Computed values

With DFT (PBEsol), we obtain for Mo3Al in Fm-3m a D(E) averaged from about 0.2 eV below to about 0.2 eV above EF of 0.820 states/eV per atom, an average electron speed at the Fermi level of 4.510 10⁵ m/s, a directionally averaged bare plasma frequency of 5.872 eV and a direction-averaged resistivity scaling figure of merit (ρ0λ) of 7.490 10⁻¹⁶ Ω m².
With SCAN, we obtain for CrMoO6 in P4/mmm (external pressure of 2.5 GPa) (remark: doubtful) a D(E) averaged from about 0.2 eV below to about 0.2 eV above EF of 0.421 states/eV per atom.
Calculations on ZrAlN2 in P-3m1 with SCAN yield a D(E) averaged from about 0.2 eV below to about 0.2 eV above EF of 0.241 states/eV per atom.
With DFT (PBE), we obtain for GeSn5 in P3m1 a D(E) averaged from about 0.2 eV below to about 0.2 eV above EF of 0.088 states/eV per atom.
Calculations on TiNb2CN2 in P-3m1 with DFT (PBE) yield a D(E) averaged from about 0.2 eV below to about 0.2 eV above EF of 0.440 states/eV per atom, a directionally averaged bare plasma frequency of 7.321 eV, a ħω_p,ab of 7.372 eV, an ωp ∥ c of 7.218 eV, a direction-averaged resistivity scaling figure of merit (ρ0λ) of 6.712 10⁻¹⁶ Ω m² and a product of resistivity and electron mean free path in the ab plane of 6.633 10⁻¹⁶ Ω m².
Calculations on a sheet of TiVS4 with DFT-LDA yield a D(E) averaged from about 0.2 eV below to about 0.2 eV above EF of 0.537 states/eV per atom.
Calculations on Ti3CN2 in I4/mmm (in the Hf3CN2 lattice) with DFT (PBEsol) yield a D(E) averaged from about 0.2 eV below to about 0.2 eV above EF of 0.443 states/eV per atom, a directionally averaged bare plasma frequency of 5.151 eV, a ħω_p,ab of 5.805 eV, an ωp ∥ c of 3.491 eV, a direction-averaged resistivity scaling figure of merit (ρ0λ) of 9.896 10⁻¹⁶ Ω m² and a product of resistivity and electron mean free path in the ab plane of 8.047 10⁻¹⁶ Ω m².
Calculations on CdSbSnBr in Pmmn (under uniaxial strain of -1.5% in the [010] direction) with DFT (PBEsol) yield a D(E) averaged from about 0.2 eV below to about 0.2 eV above EF of 0.274 states/eV per atom, a strain energy per atom of 0.440 meV per atom and an axial stress under uniaxial loading (tensile positive) of -0.357 GPa.
With PBE+D3(BJ), we obtain for hafnium ditelluride in P-3m1 ((0001) plane strained biaxially by +1%) a D(E) averaged from about 0.2 eV below to about 0.2 eV above EF of 0.278 states/eV per atom, an average electron speed at the Fermi level of 4.769 10⁵ m/s, a strain energy per atom of 1.539 meV per atom and an avg. in-plane stress (+ = tension) of 0.835 GPa.
Calculations on MoTl6 in Fm-3m with DFT (PBE) yield a D(E) averaged from about 0.2 eV below to about 0.2 eV above EF of 0.981 states/eV per atom.
With r2SCAN meta-GGA, we obtain for Ni2CuAg in F-43m a D(E) averaged from about 0.2 eV below to about 0.2 eV above EF of 1.028 states/eV per atom, an average electron speed at the Fermi level of 2.280 10⁵ m/s, a spin polarisation in the vicinity of the Fermi level of -66.20 % and a largest local magnetic moment (spin contribution) of 0.503 μB.
Calculations on TaPtS4 in P2/m with DFT-LDA yield a D(E) averaged from about 0.2 eV below to about 0.2 eV above EF of 0.565 states/eV per atom.
With DFT (PBE), we obtain for HgMg2Se3 in P-3m1 (in the PbMg2Se3 lattice) (remark: doubtful) a D(E) averaged from about 0.2 eV below to about 0.2 eV above EF of 0.092 states/eV per atom.
With vdW-DF-cx, we obtain for CoPt in Pm-3m a D(E) averaged from about 0.2 eV below to about 0.2 eV above EF of 1.763 states/eV per atom, a spin polarisation in the vicinity of the Fermi level of -78.67 % and a largest local magnetic moment (spin contribution) of 1.851 μB. Experimentally, CoPt (CuAuI type, P4/mmm) has an ordered moment of 1.6 μB (for Co, atomically ordered).
With DFT (PBE), we obtain for TaRuCo2 in P4/mmm a D(E) averaged from about 0.2 eV below to about 0.2 eV above EF of 1.063 states/eV per atom and an average electron speed at the Fermi level of 3.127 10⁵ m/s.
With AM05, we obtain for RuRh in C2 (external pressure of 16 GPa) a D(E) averaged from about 0.2 eV below to about 0.2 eV above EF of 0.845 states/eV per atom.